Simulation summary

tetragonal Sr$_2$Sb(101) surface in I4/mmm by r2SCAN+rVV10 → work function φ 2.41 eV
tetragonal Zn$_5$In$_2$Te$_8$ in I$\bar{4}$m2 by r2SCAN+rVV10 → magnetic moment 0.00 μB per atom